Relaxed structures from a DFT study of Mg on Al's site next to Mg on Al's site in Al2O3 (C2/m); on the Al site with 6 O at a mean 1.93 Å and the Al site with 6 O at a mean 1.93 Å

They can include metastable forms, forms that only their symmetry keeps from distorting, and reference structures, such as a clean host or a free molecule. Many lattices were held, and may come from another functional. Learned potentials proposed many of the starting structures, and made any amorphous part.

A supercell with the defect (74 Al, 2 Mg and 114 O atoms, net moment 2 μB), relaxed in HSE06:
190
Lattice="1.3533 11.64 -5.4554 -10.4556 5.82 -5.4297 3.1978 7.275 10.8979" pbc="T T T"
Al -8.417 17.448 -9.269
O -8.036 11.634 -7.57
O -8.018 14.541 -7.564
O -8.018 17.45 -7.559
Al -5.262 13.095 -7.068
Al -5.238 16.017 -7.066
O -4.268 11.654 -6.794
O -4.374 14.541 -6.828
Al -8.352 10.183 -6.427
Al -8.344 13.089 -6.427
Mg -2.468 14.614 -6.383
Al -8.335 16 -6.427
Al -2.453 11.546 -6.328
O -6.506 10.191 -5.808
O -0.599 11.58 -5.837
O -6.52 13.082 -5.798
O -6.518 16.009 -5.795
O -6.518 18.926 -5.794
O -8.49 8.726 -5.077
O -2.6 10.133 -5.055
O -8.488 11.653 -5.074
O -2.595 12.947 -5.054
O -8.501 14.544 -5.064
O -2.653 16.177 -5.047
Al -0.757 13.078 -4.459
Al -6.669 5.828 -4.446
Al -6.672 8.736 -4.445
Al -0.73 10.156 -4.446
Al -6.663 11.646 -4.445
Al -6.655 14.553 -4.445
Al -6.678 17.467 -4.438
Al -6.678 20.375 -4.436
O -4.838 8.733 -4.122
O 1.112 10.167 -4.138
O -4.832 11.636 -4.123
O 1.11 13.077 -4.119
O -4.808 14.548 -4.124
O -4.862 17.486 -4.095
Al -3.902 7.278 -3.825
Al -3.904 10.182 -3.819
Al -3.871 13.086 -3.832
Al -3.908 16.03 -3.841
O -6.993 4.376 -3.325
O -6.99 7.286 -3.313
O -1.05 8.711 -3.322
O -6.989 10.195 -3.308
O -1.028 11.589 -3.322
O -6.972 13.102 -3.302
O -1.133 14.419 -3.272
O -6.976 16.003 -3.304
O -7 18.925 -3.301
O -6.988 21.833 -3.297
O -3.419 4.496 -2.172
O -3.523 7.326 -2.121
O -3.501 10.204 -2.12
O -3.512 13.094 -2.115
O -3.476 16.027 -2.128
O -3.455 18.902 -2.139
Al -0.68 5.829 -1.61
Al -6.59 7.288 -1.603
Al -0.648 8.733 -1.623
Al -6.593 10.2 -1.599
Al -0.65 11.638 -1.617
Al -6.561 13.106 -1.598
Al -0.671 14.522 -1.619
Al -6.573 16.01 -1.6
Al -6.581 18.917 -1.601
Al -6.566 21.817 -1.595
Al -0.625 17.475 -1.45
O 0.256 4.368 -1.317
O -5.662 5.838 -1.325
O 0.281 7.28 -1.319
O -5.663 8.749 -1.304
O 0.286 10.182 -1.32
O -5.648 11.645 -1.301
O 0.286 13.085 -1.296
O -5.631 14.563 -1.308
O 0.268 15.997 -1.331
O -5.64 17.467 -1.314
O -5.624 20.361 -1.324
Al -3.794 5.836 -0.985
Al -3.822 8.759 -0.996
Al -3.801 11.652 -0.985
Al 2.117 13.088 -0.997
Al -3.785 14.555 -0.996
Al -3.809 17.458 -0.987
Al -3.784 20.369 -0.996
O -1.9 2.737 -0.397
O -1.957 5.967 -0.388
O -1.951 8.782 -0.387
O -1.953 11.652 -0.37
O -1.957 14.557 -0.355
O -7.872 10.2 -0.338
O -7.852 13.106 -0.339
O -1.974 17.459 -0.332
O -3.952 7.336 0.395
O -3.953 10.208 0.373
O 1.958 11.643 0.368
O -3.944 13.099 0.378
O 1.952 14.565 0.37
O -3.949 16.005 0.375
O -3.957 18.904 0.364
O -3.937 21.81 0.363
Mg -2.086 4.301 0.939
Al -2.099 7.369 0.886
Al -2.107 10.221 0.983
Al -8.025 11.641 1.022
Al -2.111 13.103 0.997
Al -2.124 15.995 1.018
Al -2.145 18.906 1.006
O -6.193 8.746 1.346
O -0.264 10.192 1.32
O -6.185 11.649 1.349
O -0.273 13.1 1.329
O -6.17 14.544 1.339
O -0.273 16.011 1.324
O -6.179 17.447 1.334
O -0.29 18.888 1.303
O -6.161 20.365 1.327
O -0.179 4.375 1.385
O -0.283 7.262 1.352
Al 0.686 2.899 1.624
Al 0.709 5.82 1.625
Al -5.261 7.289 1.613
Al 0.665 8.735 1.609
Al -5.243 10.193 1.621
Al 0.667 11.648 1.607
Al -5.228 13.093 1.627
Al 0.663 14.552 1.615
Al -5.237 16 1.626
Al 0.675 17.451 1.648
Al -5.248 18.904 1.623
Al -5.216 21.81 1.625
O -2.399 8.762 2.104
O -2.415 11.65 2.133
O -2.425 14.549 2.143
O -2.432 17.456 2.145
O -2.441 20.354 2.113
O -2.383 5.97 2.232
O 1.027 20.219 3.224
O 1.087 2.9 3.338
O 1.086 5.836 3.343
O 1.079 8.735 3.311
O -4.822 10.177 3.323
O 1.071 11.641 3.313
O -4.81 13.085 3.326
O 1.061 14.541 3.323
O -4.833 16.007 3.329
O 1.046 17.429 3.352
Al -2.028 8.74 3.808
Al -2.017 11.639 3.841
Al -2.021 14.543 3.849
Al -2.019 17.456 3.847
O -1.08 10.181 4.131
O -6.97 11.624 4.135
O -1.081 13.09 4.126
O -6.948 14.524 4.121
O -1.089 15.999 4.136
O -1.063 7.303 4.153
Al 0.792 7.284 4.45
Al 0.77 10.196 4.437
Al 0.768 4.357 4.455
Al -5.131 11.636 4.462
Al 0.757 13.088 4.459
Al -5.131 14.544 4.464
Al 0.754 15.969 4.473
O -3.301 8.717 5.079
O 2.595 10.185 5.08
O -3.306 11.626 5.085
O 2.591 13.092 5.077
O -3.312 14.548 5.088
O 2.6 15.983 5.083
O 0.594 5.833 5.832
O 0.621 8.731 5.788
O 0.604 11.633 5.81
O -5.291 13.085 5.82
O 0.599 14.538 5.826
Al 2.456 8.732 6.443
Al 2.448 14.538 6.441
Al -3.475 10.194 6.456
Al 2.432 11.635 6.452
O -1.622 10.194 6.787
O -1.64 13.106 6.752
Al -0.728 8.716 6.906
Al -0.682 11.668 7.073
O 2.102 7.288 7.594
O 2.121 10.163 7.583
O 2.158 13.095 7.57
Al 2.555 7.261 9.297
Al 2.553 10.16 9.297
